Co-site Mn at the Σ11 symmetric tilt grain boundary with (113) boundary plane and [1-10] tilt axis in fluorite CoSi2 (one solute per 0.94 nm² of GB, occupying the Co site that is most compressed) was studied in DFT-r2SCAN (remark: not checked against measurements), where its segregation energy from a substitutional site in bulk CoSi2 (negative if bound) equals -0.25 eV.